DFT results

When a neutral Te-on-S antisite in Cd2Zn2STe3 (#6) (32-atom cell, from the pure elements) is calculated with PBEsol, the formation energy E_f is 0.68 eV.
When Sr3FeN3 (P63/m) is calculated with r²SCAN, the D(E) averaged from about 0.4 eV below to about 0.4 eV above EF is 0.212 states/eV per atom and the maximum site-projected spin moment is 1.784 μ_B.
When a neutral Fe-on-Mn antisite (4-fold site) in FeMn2S4 (#8) (28-atom cell) is calculated with HISS, the total magnetic moment per cell is 0.925 μ_B and the maximum site-projected spin moment is 4.195 μ_B.
When V4Al5 (#139) is calculated with PET-OMat-S (machine-learned potential), the elastic modulus C44 is 60.83 GPa, the Poisson's ratio (Voigt–Reuss–Hill average) is 0.312, the isotropic aggregate VP is 6.865 km s⁻¹, the vt (polycrystal) is 3.587 km s⁻¹ and the Debye temperature (elastic) is 490.4 K.
We ran PBEsol on Nb4Cr3 (P6/mmm) and found that its D(E) averaged from about 0.4 eV below to about 0.4 eV above EF is 1.020 states/eV per atom.
We ran HSE06 on the (11-20) surface of Ir2Rh7 (P-31m) (4.6 Å film) and found that its work function φ is 5.14 eV.
We ran PBEsol on K2CdGeSe4 (I-42m) and found that its heat of formation is -0.79 eV atom⁻¹.
We ran PBEsol on W substituting for Cu in delafossite CuAlO2 (R-3m) (1 in 16) (remark: doubtful: the cell isn't fully relaxed) and found that its calculated largest Eg near the Fermi energy is 0.573 eV and its calculated HOMO-LUMO gap is 0.000 eV.
We ran PBEsol on a (010) slab of Sc5AlN6 (#65) (19.8 Å film) (remark: doubtful: the gap is so narrow that the bands may be crossed or inverted) and found that its calculated minimum direct band gap is 0.025 eV.
We ran PBEsol on a neutral Sc-on-Ru antisite in Sc3RuPd2 (#123) (24-atom cell) and found that its D(E) averaged from about 0.4 eV below to about 0.4 eV above EF is 0.701 states/eV per atom.
When Hf6TiMoC6N2 (Imm2) is calculated with MS-PBEl, the heat of formation is -1.04 eV atom⁻¹.
We ran PBEsol on the (100) surface of ScIn2AlN4 (I-4) (9.6 Å film) and found that its surface energy per unit area is 2.82 J/m^2.
When MgCd2Te3 (#9) is calculated with HSE06, the electron band mass is 0.14 m_e.
When a (100) slab of Fe3N2 (#62) (5.7 Å film) is calculated with HISS, the D(E) averaged from about 0.2 eV below to about 0.2 eV above EF is 0.122 states/eV per atom, the spin polarization ratio near the Fermi energy is 10.80 % and the maximum site-projected spin moment is 3.004 μ_B.
We ran HSE06 on Y3Sb2Se (#164) and found that its D(E) averaged from about 0.2 eV below to about 0.2 eV above EF is 0.273 states/eV per atom.
We ran r²SCAN on a neutral Al-on-Fe antisite (site 2 of 4) in Ti3Fe8Al (#156) (36-atom cell) (remark: doubtful) and found that its average outward breathing displacement of the defect's nearest neighbours is 0.022 Å and its maximum change in position of a host atom is 0.050 Å.
We ran WC on a neutral In-on-Ga antisite (site 1 of 4) in InGa4Al3N8 (#156) (48-atom cell) and found that its calculated largest Eg near the Fermi energy is 0.976 eV and its calculated HOMO-LUMO gap is 0.976 eV.
We ran LDA on PdCuBr6 (#12) and found that its D(E) averaged from about 0.2 eV below to about 0.2 eV above EF is 0.568 states/eV per atom and its maximum site-projected spin moment is 0.000 μ_B.
We ran r²SCAN+SOC on the neutral B interstitial in Ca3Mg2Ag (#12) (36-atom cell, from the pure elements) (remark: doubtful: it includes the strain energy of another functional's geometry) and found that its formation energy E_f is 1.20 eV.
When a neutral vacancy on the O sublattice (3-fold site) in CrVO4-type aluminum orthophosphate (48-atom cell) is calculated with HSE06, the calculated largest Eg near the Fermi energy is 5.794 eV and the calculated HOMO-LUMO gap is 5.794 eV. As measured, undoped AlPO4 (phase not stated) has an optical gap of 8.1 eV.
When CdHg6SeTe6 (Imm2) is calculated with PBEsol, the isotropic shear modulus μ (Hill approximation) is 14.22 GPa, the aggregate Young's modulus Y (VRH) is 38.43 GPa, the Poisson's ratio (Voigt–Reuss–Hill average) is 0.351, the isotropic aggregate VP is 2.847 km s⁻¹, the vt (polycrystal) is 1.365 km s⁻¹ and the Debye temperature (elastic) is 141.6 K.
When N at the O position (next to 6 Ba) in Ba3NiO5 (#140) (1 in 20) is calculated with PBEsol, the substitutional energy is 4.86 eV.
We ran r²SCAN on Pb4CdSeS2Te2 (#12) and found that its heat of formation is -0.58 eV atom⁻¹.
We ran r²SCAN+SOC on a (11-20) slab of Pt3Ag (#166) (5.5 Å film) and found that its calculated energy band gap is 0.00 eV.